Computed values

rhombohedral Al3B2As5 (space group R3m), on the lattice of Ga3B2As5
functional: M06-SX
computed band gap: 1.39 eV

hexagonal ScHfN (space group P-6m2)
functional: rMS-RPBEl
energy of formation: -1.13 eV/atom

orthorhombic Ag2Te (silver telluride) (space group P212121)
functional: GGA-PBEsol
shear modulus (Hill average): 17.22 GPa
Young's modulus (Hill average): 47.61 GPa
Poisson's ratio (Hill average): 0.383
longitudinal speed of sound in a polycrystal: 3.239 km/s
transverse speed of sound in a polycrystal: 1.413 km/s
elastic Debye temperature: 169.5 K
expt.: Ag2Te (α, monoclinic, P21/c): Debye temperature 150 K (80 K)

TlSiP (space group R3m)
functional: GGA-PBEsol
volume: 24.3 Å³/atom

Bi2Ti4O11 (space group C2/m)
functional: BEEF-vdW
energy of formation: -2.58 eV/atom

SnPb3Ge4Si4 (space group P1)
functional: MACE-MPA-0 (machine-learned potential)
shear modulus (Hill average): 17.11 GPa
Young's modulus (Hill average): 45.67 GPa
highest zone-centre vibration of the computed cell: 341.9 cm⁻¹
energy of mixing from SnGeSi and PbGeSi in the C2/m structure: 4.919 meV/atom
Poisson's ratio (Hill average): 0.335
longitudinal speed of sound in a polycrystal: 3.420 km/s

Rb2NaInF6 (space group I4/m), +3.6% biaxial strain in the (110) plane, other dimensions held
functional: r²SCAN
remark: doubtful
energy relative to the unstrained cell: 12.24 meV/atom
mean in-plane stress, positive in tension: 2.979 GPa

trigonal Sc3InAl2N6 (space group P3m1)
functional: HSE
computed smallest direct gap: 2.503 eV